Computed values

* YSc2Ni4Si4 (space group Immm, orthorhombic): r2SCAN elastic constant (C44) 91.4 GPa, elastic constant (C55) 101 GPa, elastic constant (C66) 112 GPa